Calculations on lithium aluminum diselenide [Pna2₁, no. 33] with crystal optics for second-harmonic generation (r2SCAN's bands, shifted to HSE06's gap) yield a shortest phase-matched harmonic of 735 nm and a birefringence at 1064 nm of 0.038.
With crystal optics for second-harmonic generation (r2SCAN+rVV10's bands, shifted to HSE06's gap), we obtain for La₃BiO₄Br₄ [Pmm2, no. 25] a shortest phase-matched harmonic of 404 nm and a birefringence at 1064 nm of 0.101.